First-principles data

GGA-PBEsol gives Cd5Se4Te (I4/mmm, No. 139) a second-order elastic constant C33 of 112.5 GPa, a second-order elastic constant C44 of 24.93 GPa, a VRH Poisson's ratio of 0.308, a longitudinal acoustic velocity (polycrystalline average) of 3.846 km s⁻¹, a polycrystalline shear wave velocity of 2.026 km s⁻¹ and a Debye temperature (elastic) of 236.2 K.
GGA-PBEsol gives AlSi2Zr6 (P-62m, No. 189) (remark: doubtful: the average over energy may be far from the value at the Fermi level itself, and can even change the other way) a near-Fermi-level density of states (DOS, window half-width ≈ 0.2 eV) of 1.127 states/eV per atom.
B1WC gives Al8P5Sb3 (Pm) (+1.5% biaxial strain in the (010) plane) a theoretical minimum direct energy gap of 1.248 eV.
SevenNet-l3i5 (machine-learned potential) predicts that K2O5P2S (Imm2, No. 44) has a volume of 22.1 Å³/atom.
r2SCAN+D3(BJ) gives GeIBr2 (C2/m) (at 4 GPa) (remark: without LO-TO splitting) a highest phonon wavenumber at q = 0 (without LO–TO splitting) of 334 cm⁻¹.
AM05 predicts that PtAu intermetallic (Pm-3m, No. 221) has a volume of 15.9 Å³/atom.
GGA-PBEsol predicts that Al3Ga3P2Sb4 (P3m1, No. 156) (-1.5% uniaxial strain along [11-20]) (remark: without LO-TO splitting) has a highest phonon wavenumber at q = 0 (without LO–TO splitting) of 416 cm⁻¹.
HSE predicts that wurtz-kesterite Ag2S4SiZn (-3% uniaxial strain along [001]) (remark: without LO-TO splitting) has a highest phonon wavenumber at q = 0 (without LO–TO splitting) of 533 cm⁻¹.